First-principles data

Ag2HgZn2 (space group P4/mbm, no. 127) by r²SCAN+rVV10 → energy of formation 0.0 eV per atom
monoclinic BaBiO3 (space group C2/m, no. 12) by hybrid DFT (HSE06) → calculated band gap 0.7 eV
Tl4TiSnO6 (space group Pmn21, no. 31) by r²SCAN+U → volume 21 Å³ per atom
ZrGe2O6 (space group P-31m, no. 162) by DFT (r2SCAN) → calculated least direct gap 4.31 eV
V2Mo2O11 (space group R-3m) by DFT (r2SCAN) → electronic permittivity by r2SCAN 7.39
Pb3Y2Si3O12 (space group P63/m), (11-22) surface by DFT (r2SCAN) (remark: perhaps lowered by a distortion) → surface energy 0.7 J/m²
cryolite-type Na3MnF6 by r²SCAN+U → calculated least direct gap 1.78 eV
ScPtP (space group Pnma, no. 62) by DFT (r2SCAN) → density 9.50 g/cm³, cohesive energy 5.72 eV/atom, states at Fermi level 0.054 per eV per atom
Sc2Ti4O11 (space group Cc, no. 9) by DFT (r2SCAN) → bulk modulus 175 GPa
PaMnC2 (space group P4/nmm, no. 129) by DFT (r2SCAN) → density 10.88 g/cm³, cohesive energy 6.54 eV/atom, states at Fermi level 0.398 per eV per atom
CoNiBe2 (space group P4/mmm), (100) surface, no spin by DFT (r2SCAN) → surface energy 3.0 J/m²
TaAsO5 (space group P-1, no. 2), temperature: 300 by Boltzmann equation in PET-MAD, on a structure that the potential relaxed and DFT didn't → mean lattice thermal conductivity at 300 K by the Boltzmann equation in a learned potential 14.42 W/(m K), lattice thermal conductivity in its best direction at 300 K by the Boltzmann equation in a learned potential 18.84 W/(m K), lattice thermal conductivity in its worst direction at 300 K by the Boltzmann equation in a learned potential 10.59 W/(m K), ratio of the best direction's lattice thermal conductivity to the worst's at 300 K by the Boltzmann equation in a learned potential 1.78, mean lattice thermal conductivity with one isotope of each element at 300 K by the Boltzmann equation in a learned potential 14.43 W/(m K), mean width of the phonons, as a share of their frequency, at 300 K by the Boltzmann equation in a learned potential 1.00 %
Sc4TaN5 (space group I4/m, no. 87) by DFT (r2SCAN) → density 6.48 g/cm³, energy above competing phases 25 meV/atom, cohesive energy 6.83 eV/atom, states at Fermi level 0.21 per eV per atom
LuNbO3 (space group Ima2), gap: HSE06, wavelength: 589, thickness: 500 by r²SCAN with spin-orbit coupling, by independent particles and with the shift to HSE06's gap, at 589 nm → refractive index at 589 nm, if that lies below the direct gap with spin-orbit coupling 2.92, birefringence at 589 nm, if that lies below the direct gap with spin-orbit coupling 1.187
TaVSi (space group Pnma) by DFT (r2SCAN) → net moment 0.0 μB per atom
Ti4TaN5 (space group I4/m, no. 87) by linear response in r²SCAN → electron-phonon coupling λ in r2SCAN 0.92
YWN3 (space group R-3) by DFT (r2SCAN) → net moment 0.0 μB per atom
Rh2Ga9 (space group I4/m, no. 87) by DFT (r2SCAN) → bulk modulus 87 GPa
Ni6CrO8 (space group Cmmm, no. 65) by r²SCAN+U+rVV10 → largest atomic moment 2.45 μB, magnetisation 0.33 T, lead of parallel spins over the best other order -85 meV per magnetic atom
TaOBr3 (space group P21/m, no. 11) by r²SCAN, of the electrons alone, at long wavelengths → birefringence 0.230, refractive index 1.823
ZrAg2 (space group I4/mmm, no. 139), (112) face by DFT (r2SCAN) → work function 3.7 eV
Ca2Rh3In (space group R-3m, no. 166), (01-12) face by DFT (r2SCAN) → work function 3.5 eV
MnSc2S4 (space group Fd-3m) by hybrid DFT (HSE06) → calculated band gap 2.4 eV
LaO(O2) (space group Cmcm, no. 63) by DFT (r2SCAN) → bulk modulus 98 GPa